{"compound": "chlorinated α-Al2O3(0001), with 5.1 terminal Cl and 5.1 bridging OH per nm²", "system": "recoil ejection of OH from the surface, OH launched as a whole along the outward normal, its O having 3 bonds to surface Al and lying 2.63 Å below the outermost atom, 1.37 nm² surface cell, T = 0 K", "method": "r2SCAN molecular dynamics", "remark": "not checked against measurements", "outward kinetic energy left to the OH once it has escaped (estimated after a recoil of 10.66 eV) [eV]": 0.70, "outward kinetic energy left to the OH once it has escaped (estimated after a recoil of 12.62 eV) [eV]": 3.35}
{"compound": "rearranged form of amorphous HfO2 with F, then modified (added HF: 3.3 per nm²)", "system": "recoil ejection of OH from the surface, OH launched as a whole along the outward normal, its O having 3 bonds to surface Hf and lying 3.07 Å below the outermost atom, 1.19 nm² surface cell, T = 0 K", "method": "r2SCAN molecular dynamics", "remark": "not checked against measurements; a learned potential made the glass", "outward kinetic energy left to the OH once it has escaped (estimated after a recoil of 8.114 eV) [eV]": 0.17, "outward kinetic energy left to the OH once it has escaped (estimated after a recoil of 9.697 eV) [eV]": 2.14}